Computed values

According to DFT-r2SCAN, a neutral indium-site vacancy in Ti₂In₂N (#166) (In-rich limit) has an E_f of 1.4 eV.

At the DFT-r2SCAN level, a neutral nitrogen-site vacancy in NiThN₂ (#140) (N-rich limit) shows an E_f of 1.0 eV.

According to r2SCAN+rVV10, a neutral silver-site vacancy in Na₄CuAgBi₂ (#12) (Ag-rich limit) has an E_f of 0.8 eV.

According to DFT-r2SCAN, a neutral oxygen-site vacancy in CoNbO₄ (#12) (O-rich limit) has an E_f of 3.9 eV.

At the DFT-r2SCAN level, a neutral oxygen-site vacancy in tetragonal barium molybdate (O-rich limit) shows an E_f of 5.3 eV.

At the DFT-r2SCAN level, a neutral O vacancy in Y2GeO5 (C2/c) (O-rich) shows an E_f of 4.1 eV.

At the DFT-r2SCAN level, a neutral carbon-site vacancy in Hf₂TiNb₄C₅ (#12) (C-rich limit) shows an E_f of 2.0 eV.

At the DFT-r2SCAN level, a neutral nitrogen-site vacancy in HfTi₂N₂ (#71) (N-rich limit) shows an E_f of 4.4 eV.

At the DFT-r2SCAN level, a neutral nitrogen-site vacancy in MgScZrN₃ (#151) (N-rich limit) shows an E_f of 3.5 eV.

According to DFT-r2SCAN, a neutral osmium-site vacancy in Er₇Os₄Ag₃ (#123) (Os-rich limit) has an E_f of 0.6 eV.

According to DFT-r2SCAN, a neutral nitrogen-site vacancy in CaBe₂N₂ (#127) (N-rich limit) has an E_f of 3.9 eV.

According to DFT-r2SCAN, a neutral Sc vacancy in Sc9Co4Ga2Ge (P4/mmm) (Sc-rich) has an E_f of 0.4 eV.

At the DFT-r2SCAN level, a neutral vanadium-site vacancy in thallium pyrovanadate (Tl₄V₂O₇) (#164) (V-rich limit) shows an E_f of 11.1 eV.

According to DFT-r2SCAN, a neutral oxygen-site vacancy in Al(SO₄)F (#2) (O-rich limit) has an E_f of 3.3 eV.

At the DFT-r2SCAN level, a neutral Mn vacancy in Mn3Co8Si5 (Pm-3m) (Mn-rich) shows an E_f of 2.4 eV.

According to DFT-r2SCAN, a neutral Sr vacancy in SrCe2O4 (Pnma) (Sr-rich) has an E_f of 0.9 eV.